Compound; Case; Theory; Remark; Mean length of the bonds involved in the stretch [Å]
α-quartz SiO2(10-10) with 7.6 vicinal silanols per nm²; "band of the Si-O stretch of OH bonded to Si (the lower in wavenumber of 2 such; 5 modes per cell), 1.3 nm² cell"; rev-vdW-DF2; -; 1.647
OH/NH-terminated β-Si3N4(0001) (6.0 OH nm⁻², 6.0 NH nm⁻²); band of the O-H stretch of hydrogen-bonded OH bonded to Si (3 modes per cell) at the reacting site before the step O-H* + HfCl4 → O-HfCl3* + HCl, 1.5 nm² cell; rev-vdW-DF2; -; 0.984
Ru(0001) with no preadsorbed species; band of the antisymmetric C-H stretch of CH3 bonded to N (2 modes per cell) at the reacting site after the step NMe2* → NMe* + CH3* (earlier: NMe2 is adsorbed alone), 1.0 nm² cell; rev-vdW-DF2; the product may have lower forms; 1.104
clean p(2×2)-reconstructed Si(100) surface with asymmetric dimers; "band of the Hf-Cl stretch of Cl bonded to Hf (the higher in wavenumber of 2 such; one mode per cell) at the reacting site before the step HfCl3* → HfCl2* + Cl* (earlier: HfCl4 dissociates at its bond to Cl), 1.2 nm² cell"; PBEsol; -; 2.292